Simulation summary

- Ru<sub>2</sub>Al<sub>3</sub> (space group I4/mmm, No. 139), Ru excess of 0.2 at.%: PBEsol + dilute-defect thermodynamics (remark: the same calculation in r2SCAN missed its lab check on diffusion in compounds; a lower path may exist; uses lower magnetic states in which it wasn't relaxed) c-axis effective activation energy for diffusion mediated by Al vacancies at 300 °C, E<sub>f</sub> + E<sub>m</sub> 3.50 eV, c-axis effective activation energy for diffusion mediated by Ru vacancies at 300 °C, E<sub>f</sub> + E<sub>m</sub> 9.66 eV, apparent c-axis diffusion activation energy at 300 °C, Ru antisite–vacancy complex mechanism, formation plus migration 3.49 eV, Q<sub>eff</sub> for c-axis diffusion via divacancies at 300 °C, E<sub>f</sub> + E<sub>m</sub> 6.30 eV, Q<sub>eff</sub> (Al interstitial, ∥ c, 300 °C), formation plus migration 7.72 eV, Q<sub>eff</sub> (Ru interstitial, ∥ c, 300 °C), formation plus migration 5.36 eV
- ZrAl (space group Cmcm, No. 63), Zr excess of 0.2 at.%: PBEsol + dilute-defect thermodynamics (remark: the same calculation in r2SCAN missed its lab check on diffusion in compounds; a lower path may exist) sum of effective vacancy formation and migration energies for Al vacancy diffusion along b at 300 °C 6.26 eV, total effective activation energy Q<sub>b</sub> for diffusion parallel to the b axis by the Al antisite/vacancy defect pair at 300 °C, sum of formation and migration terms 7.35 eV, total effective activation energy Q<sub>b</sub> for diffusion parallel to the b axis by the Zr antisite/vacancy defect pair at 300 °C, sum of formation and migration terms 3.27 eV, total effective activation energy along b for diffusion by vacancy pairs (divacancies) at 300 °C, formation plus migration 6.44 eV
- Cu<sub>3</sub>Al (space group Pmmn, No. 59), Al content 0.2 at.% above stoichiometry, b axis longer than a: RPBE + dilute-defect thermodynamics (remark: the same calculation in r2SCAN missed its lab check on diffusion in compounds) effective diffusion activation energy along [100] at 300 °C, Al vacancy mechanism, sum of formation and migration energies 2.31 eV, effective diffusion activation energy along [100] at 300 °C, Cu vacancy mechanism, sum of formation and migration energies 1.55 eV, Arrhenius activation energy of D<sub>a</sub> for the Cu antisite-vacancy pair at 300 °C, including defect formation and migration 2.71 eV, effective activation energy for Cu interstitial-mediated diffusion along the a axis at 300 °C (formation + migration) 2.97 eV
- Al<sub>8</sub>Mo<sub>3</sub> (space group C2/m, No. 12), 0.2 at.% Al-rich, unit cell with β = 101°: r²SCAN + dilute-defect thermodynamics (remark: this method missed its lab check on diffusion in compounds) c-axis effective activation energy for diffusion mediated by Al vacancies at 300 °C, E<sub>f</sub> + E<sub>m</sub> 3.86 eV, Q<sub>eff</sub> (Al interstitial, ∥ c, 300 °C), formation plus migration 4.74 eV
- CuAl<sub>2</sub> (space group I4/mcm, No. 140), Al excess of 0.2 at.%: RPBE + dilute-defect thermodynamics (remark: the same calculation in r2SCAN missed its lab check on diffusion in compounds) effective activation energy for Al-vacancy-mediated diffusion in the basal plane at 300 °C (formation + migration) 1.87 eV, effective activation energy for Cu-vacancy-mediated diffusion in the basal plane at 300 °C (formation + migration) 1.56 eV, effective activation energy for diffusion in the basal plane via the Al antisite-vacancy pair at 300 °C (formation + migration) 1.63 eV, in-plane (basal) effective diffusion activation energy for interstitial Al at 300 °C, sum of formation and migration energies 1.78 eV, in-plane (basal) effective diffusion activation energy for interstitial Cu at 300 °C, sum of formation and migration energies 2.48 eV
- CuAl (space group C2/m, No. 12), 0.2 at.% Cu-rich, unit cell with β = 125°: PBEsol + dilute-defect thermodynamics (remark: the same calculation in r2SCAN missed its lab check on diffusion in compounds) c-axis effective activation energy for diffusion mediated by Al vacancies at 300 °C, E<sub>f</sub> + E<sub>m</sub> 1.72 eV, c-axis effective activation energy for diffusion mediated by Cu vacancies at 300 °C, E<sub>f</sub> + E<sub>m</sub> 1.92 eV, Q<sub>eff</sub> (Al interstitial, ∥ c, 300 °C), formation plus migration 2.26 eV, Q<sub>eff</sub> (Cu interstitial, ∥ c, 300 °C), formation plus migration 1.90 eV
- Al<sub>3</sub>V (space group I4/mmm, No. 139), D0_22 structure, 0.2 at.% excess Al: r²SCAN + dilute-defect thermodynamics (remark: this method missed its lab check on diffusion in compounds) effective activation energy for Al-vacancy-mediated diffusion in the basal plane at 300 °C (formation + migration) 3.21 eV
- Pt<sub>2</sub>Al<sub>3</sub> (space group P-3m1, No. 164), Pt excess of 0.2 at.%: r²SCAN + dilute-defect thermodynamics (remark: this method missed its lab check on diffusion in compounds) c-axis effective activation energy for diffusion mediated by Al vacancies at 300 °C, E<sub>f</sub> + E<sub>m</sub> 2.03 eV, Q<sub>eff</sub> (Al interstitial, ∥ c, 300 °C), formation plus migration 3.16 eV
- Ni5Al3 (space group Cmmm), 0.2 at.% excess Ni, with the a axis shorter than b: RPBE + dilute-defect thermodynamics (remark: the same calculation in r2SCAN missed its lab check on diffusion in compounds) c-axis effective activation energy for diffusion mediated by Al vacancies at 300 °C, E<sub>f</sub> + E<sub>m</sub> 2.30 eV, c-axis effective activation energy for diffusion mediated by Ni vacancies at 300 °C, E<sub>f</sub> + E<sub>m</sub> 2.77 eV, apparent c-axis diffusion activation energy at 300 °C, Al antisite–vacancy complex mechanism, formation plus migration 3.56 eV, Q<sub>eff</sub> (Ni interstitial, ∥ c, 300 °C), formation plus migration 3.60 eV
- PdAl (space group P2<sub>1</sub>3, No. 198), Pd excess of 0.2 at.%: RPBE + dilute-defect thermodynamics (remark: the same calculation in r2SCAN missed its lab check on diffusion in compounds) sum of effective vacancy formation energy and migration energy for diffusion via Al vacancies at 300 °C 1.78 eV, sum of effective vacancy formation energy and migration energy for diffusion via Pd vacancies at 300 °C 3.95 eV, E<sub>a</sub> = E<sub>f</sub> + E<sub>m</sub> for diffusion mediated by Al antisite-vacancy pairs at 300 °C, effective value 6.85 eV, E<sub>a</sub> = E<sub>f</sub> + E<sub>m</sub> for diffusion mediated by Pd antisite-vacancy pairs at 300 °C, effective value 1.67 eV, effective activation energy for divacancy-mediated diffusion at 300 °C (formation + migration) 3.58 eV, E<sub>a</sub> = E<sub>f</sub> + E<sub>m</sub> for diffusion by the Al interstitial mechanism at 300 °C, effective value 4.23 eV
- HfAl (space group Cmcm), 0.2 at.% excess Al: RPBE + dilute-defect thermodynamics (remark: the same calculation in r2SCAN missed its lab check on diffusion in compounds; a lower path may exist) sum of effective vacancy formation and migration energies for Al vacancy diffusion along b at 300 °C 7.56 eV, sum of effective vacancy formation and migration energies for Hf vacancy diffusion along b at 300 °C 4.06 eV, total effective activation energy Q<sub>b</sub> for diffusion parallel to the b axis by the Al antisite/vacancy defect pair at 300 °C, sum of formation and migration terms 3.79 eV, total effective activation energy Q<sub>b</sub> for diffusion parallel to the b axis by the Hf antisite/vacancy defect pair at 300 °C, sum of formation and migration terms 6.94 eV, total effective activation energy along b for diffusion by vacancy pairs (divacancies) at 300 °C, formation plus migration 6.31 eV, Q<sub>eff</sub> for Hf interstitial-mediated diffusion, ∥ b, 300 °C (E<sub>f</sub> + E<sub>m</sub>) 6.16 eV